First-principles data

Compound & Symmetry & System & Theory & Remark & Isotropic ¹¹⁵In hyperfine coupling a [MHz] & Axial ¹¹⁵In hyperfine coupling b (A∥ = a + 2b) [MHz] \\
\hline
bixbyite In2O3 & Ia-3 & Sn on In's site next to interstitial O, charge 0, spin 1/2, on the In site with 6 O at a mean 2.19 Å, about C1 symmetry, nucleus: In with 6 O at 2.09 to 2.21 Å, 3.84 Å from the atom with the most spin & DD-PBE0 on HSE06 geometries & this charge is never the stable one; the isotropic part lacks core polarization & -39.7 & 3.88 \\
InP (indium phosphide) & - & antisite phosphorus on the indium sublattice complexed with a magnesium-on-indium substitution, charge 0, spin 1/2, about C1 symmetry, nucleus: In with 4 P at 2.54 to 2.61 Å, 6.46 Å from the atom with the most spin & PBEsol on HSE06 geometries & the isotropic part lacks core polarization & 146 & 6.46 \\